{"compound": "amorphous GeS2", "system": "one CH4 molecule, at one cell's lowest site, centred 3.77 Å from the nearest atom of the undisturbed glass, closest contact H to S 3.24 Å", "method": "r²SCAN+rVV10", "remark": "not checked against measurements; a learned potential made the glass", "dissolution energy (referenced to the free gas, negative if favorable) [eV]": -0.33, "ΔZPE of dissolution [eV]": 0.02}
{"compound": "intermediate of the gas-phase ligand exchange Hf(N(CH3)2)4 + AlI3 → Hf(N(CH3)2)3I + Al(N(CH3)2)I2", "system": "singlet, not on the pathway, new bonds present alongside those to be cleaved", "method": "ωB97X-D3(BJ)", "ΔS with respect to the free reactants at 298 K and 1 bar [J/(mol K)]": -220.4, "Hirshfeld group charge Q of the atoms originating from the first reactant [e]": 0.13}
{"compound": "4H-silicon carbide", "system": "Mg–C complex (Mg_Si–C_Si), 4H polytype, charge 0, spin 1, on the hexagonal site of Si and the quasi-cubic site of Si, about C1 symmetry, nucleus: C with 3 C at 1.42 to 1.56 Å, part of the defect, 2.72 Å from the atom with the most spin", "method": "hybrid DFT (HSE06)", "remark": "the ground state is unsure", "smallest-magnitude principal value of the ¹³C hyperfine tensor [MHz]": 0.05, "A(¹³C) principal value (second largest in magnitude) [MHz]": 3.96, "principal ¹³C hyperfine coupling constant of largest magnitude [MHz]": 4.41, "core-polarization contribution to the ¹³C isotropic hyperfine coupling constant [MHz]": 2.39}
{"compound": "gas-phase ligand exchange Ti(N(CH3)2)2Cl2 + Si2H6 → TiH(N(CH3)2)2Cl + SiH3SiH2Cl", "method": "ωB97M-V//ωB97X-D3(BJ)", "remark": "not checked against measurements", "ΔH of reaction at 298 K [kJ/mol]": 100.3, "reaction Gibbs energy Δ_rG at 100 °C and 1 bar [kJ/mol]": 93.7, "reaction Gibbs energy Δ_rG at 200 °C and 1 bar [kJ/mol]": 91.9, "reaction Gibbs energy Δ_rG at 300 °C and 1 bar [kJ/mol]": 90.0, "reaction Gibbs energy Δ_rG at 400 °C and 1 bar [kJ/mol]": 88.1}